Relaxed structures from a DFT study of the aqueous cleavage of the Ta-O bond of TaO(OH)2-OTaO(OH)2 (a cluster model of Ta2O5) by OH⁻; 2 further explicit waters, hydrolysis

They can include metastable forms and fragments. Learned potentials proposed many of the starting structures.

The reactants' complex (9 H, 10 O and 2 Ta atoms, charge -1, singlet), relaxed in B3LYP-D4 in a continuum of water:
21
pbc="F F F"
O -1.609 2.87 -0.497
Ta -1.48 1.177 0.034
O 0.072 1.471 1.604
O -2.679 1.301 1.626
O 0.126 0.564 -0.912
Ta 1.583 -0.735 -0.921
O 2.192 0.381 0.69
O 3.47 -1.343 -1.056
O 0.757 -2.198 -0.288
O -2.788 0.411 -1.228
O 1.517 -0.765 -2.917
O -1.386 -1.083 0.905
H 0.972 1.047 1.374
H -2.695 0.58 2.271
H 4.218 -0.745 -1.198
H -2.917 -0.549 -1.218
H 2.958 0.069 1.192
H 0.702 -0.452 -3.335
H -0.153 1.24 2.518
H -2.196 -1.613 0.871
H -0.666 -1.629 0.484

The products' complex (9 H, 10 O and 2 Ta atoms, charge -1, singlet), relaxed in B3LYP-D4 in a continuum of water:
21
pbc="F F F"
O -1.055 2.781 -2.241
Ta -0.746 1.369 -1.211
O -2.396 0.316 -1.469
O -1.386 1.612 0.695
O 1.056 1.832 -0.406
Ta -0.532 -2.196 1.008
O -1.083 -3.778 1.594
O -1.85 -0.902 1.531
O -0.35 -2.336 -0.898
O 0.206 -0.069 -2.262
O 1.15 -1.841 1.851
O 2.407 0.471 1.455
H -2.531 -0.5 -0.962
H -0.788 2.093 1.287
H -1.705 0.057 1.286
H -0.111 -1.53 -1.437
H 1.166 0.026 -2.356
H 1.637 -0.979 1.689
H 1.694 2.255 -1
H 1.918 0.981 0.749
H 3.299 0.338 1.098

The products' complex (9 H, 10 O and 2 Ta atoms, charge -1, singlet), relaxed in B3LYP-D4 in a continuum of water:
21
pbc="F F F"
O 0.066 2.885 -2.262
Ta -0.149 1.64 -0.722
O -1.723 0.607 -0.484
O -0.828 3.195 0.235
O 1.19 1.277 0.586
Ta 0.229 -2.302 0.837
O 0.473 -4.026 1.19
O -0.446 -1.67 2.606
O 0.778 -2.146 -1.039
O 0.654 0.395 -2.036
O 1.917 -1.227 1.239
O -1.663 -1.969 0.136
H -1.72 -0.386 -0.302
H -0.883 4.141 0.045
H -0.219 3.801 -2.131
H -0.662 -0.735 2.743
H 0.938 0.607 -2.935
H 2.105 -1.129 2.185
H 1.53 0.354 0.783
H 0.766 -1.267 -1.486
H -2.353 -2.045 0.812
